First-principles data

Calculations on Ta on W's site in free-standing monolayer WSe2 (2H) under 2% biaxial tension with hybrid DFT (HSE06) (remark: such sites, shapes and spins missed their lab check) yield a minimum Ta–Se distance for defect charge +1 of 2.57 Å, a Bader partial charge on the Ta atom, cell charge +1 of 1.70 e, a net spin magnetic moment (q = 0) of 1 Bohr magnetons, a minimum Ta–Se distance for defect charge 0 of 2.55 Å, a Bader partial charge on the Ta atom, cell charge 0 of 1.69 e and a net spin magnetic moment (q = -1) of 0.0 Bohr magnetons.